Simulation summary

We ran SG4 on the (11-20) surface of Rb2K2CdP2 [R-3m] (11.6 Å film) and found that its ionisation energy is 2.44 eV.
We ran EV93 on Ba2CuGa7 [#99] (remark: doubtful) and found that its mean density of states in a window of roughly ±0.4 eV centred on EF is 0.350 states/eV per atom.
We ran rVV10 on Se_I (site 1 of 2) in S4O15I2 [#1] (doped with 25% selenium) and found that its net magnetic moment of the simulation cell (spin only) is 1 μB.
When BeCdZnTe3 [P3m1] is calculated with GLLB-SC, the hole effective mass mh* harmonically averaged over directions is 0.292 m_0.